Calculated properties

3C-SiC (space group F-43m), Cd on C's site, charge +4, no free-carrier scattering by r2SCAN + T-matrix and Boltzmann transport (remark: this method missed its lab check on dopants that give free carriers; the defect's scattering is probably a little low) → defect density threshold for 10% suppression of κph at T = 300 K 6.3e+17 cm^-3, defect density threshold for 50% suppression of κph at T = 300 K 3.6e+19 cm^-3
α-Al2O3 (space group R-3c), P on O's site, neutral, 1 unpaired electron, averaged over directions by PBEsol (partly with r2SCAN force constants) + T-matrix and Boltzmann transport (remark: the same calculation in r2SCAN missed its lab check; leaves out scattering by the defect's spin or reorientation) → defect density threshold for 10% suppression of κph at T = 300 K 2.9e+19 cm^-3, defect density threshold for 50% suppression of κph at T = 300 K 4.6e+20 cm^-3
InP, Fe_In, neutral, 5 unpaired electrons by PBEsol (partly with r2SCAN force constants) + T-matrix and Boltzmann transport (remark: the same calculation in r2SCAN missed its lab check; leaves out scattering by the defect's spin or reorientation) → defect density threshold for 10% suppression of κph at T = 300 K 9.4e+18 cm^-3, defect density threshold for 50% suppression of κph at T = 300 K 1.4e+20 cm^-3
cubic In2O3, Co_In, S6-symmetric In site, neutral by HSE06 (partly with r2SCAN force constants) + T-matrix and Boltzmann transport (remark: the same calculation in r2SCAN missed its lab check) → defect density threshold for 10% suppression of κph at T = 300 K 2.6e+20 cm^-3
diamond cubic Si (space group Fd-3m), interstitial Pt, neutral by r2SCAN + T-matrix and Boltzmann transport (remark: this method missed its lab check; rough, as an atom is too loosely held to be harmonic) → defect density threshold for 10% suppression of κph at T = 300 K 1.7e+18 cm^-3, defect density threshold for 50% suppression of κph at T = 300 K 3.6e+19 cm^-3
AlN, Fe_i, charge +2, no free-carrier scattering, averaged over directions by r2SCAN + T-matrix and Boltzmann transport (remark: this method missed its lab check on dopants that give free carriers; the defect's scattering is probably a little low) → defect density threshold for 10% suppression of κph at T = 300 K 8.1e+18 cm^-3, defect density threshold for 50% suppression of κph at T = 300 K 9.9e+19 cm^-3
ZnInGaO4 (space group R3m, no. 160), Ti_In, ordered model, charge +1, no free-carrier scattering, averaged over directions by r2SCAN + T-matrix and Boltzmann transport (remark: this method missed its lab check on dopants that give free carriers; the defect's scattering is probably a little low; the change in the bonds probably reaches beyond the atoms calculated; the real, disordered material conducts heat much less well) → defect density threshold for 10% suppression of κph at T = 300 K 9.4e+19 cm^-3
AlSb (space group F-43m), Cu on Al's site, charge -2, no free-carrier scattering by PBEsol (partly with r2SCAN force constants) + T-matrix and Boltzmann transport (remark: the same calculation in r2SCAN missed its lab check on dopants that give free carriers; the defect's scattering is probably a little low) → defect density threshold for 10% suppression of κph at T = 300 K 1.9e+19 cm^-3, defect density threshold for 50% suppression of κph at T = 300 K 3.2e+20 cm^-3
beta-Ga2O3, C_O, threefold (two tetrahedral Ga neighbors) O site, charge +4, C relaxed off the site, like an interstitial beside a vacancy, no free-carrier scattering, averaged over directions by r2SCAN + T-matrix and Boltzmann transport (remark: this method missed its lab check on dopants that give free carriers; the defect's scattering is probably a little low; rough, as a distortion around the defect is nearly unstable) → defect density threshold for 10% suppression of κph at T = 300 K 7.2e+18 cm^-3, defect density threshold for 50% suppression of κph at T = 300 K 1.1e+20 cm^-3
c-BN, P_B, charge +2, no free-carrier scattering by HSE06 (partly with r2SCAN force constants) + T-matrix and Boltzmann transport (remark: the same calculation in r2SCAN missed its lab check on dopants that give free carriers; the defect's scattering is probably a little low) → defect density threshold for 10% suppression of κph at T = 300 K 1.1e+19 cm^-3, defect density threshold for 50% suppression of κph at T = 300 K 1.8e+20 cm^-3
zinc-blende Ge0.5Si0.5 (space group F-43m, no. 216), Cr_Si, ordered model, neutral, 2 unpaired electrons by r2SCAN + T-matrix and Boltzmann transport (remark: this method missed its lab check; leaves out scattering by the defect's spin or reorientation; the real, disordered material conducts heat much less well) → defect density threshold for 10% suppression of κph at T = 300 K 3e+18 cm^-3, defect density threshold for 50% suppression of κph at T = 300 K 5.2e+19 cm^-3
ZnO, Mo_Zn, charge +4, no free-carrier scattering, averaged over directions by r2SCAN + T-matrix and Boltzmann transport (remark: this method missed its lab check on dopants that give free carriers; the defect's scattering is probably a little low; the change in the bonds probably reaches beyond the atoms calculated; rough, as a distortion around the defect is nearly unstable) → defect density threshold for 10% suppression of κph at T = 300 K 2.3e+18 cm^-3, defect density threshold for 50% suppression of κph at T = 300 K 4.4e+19 cm^-3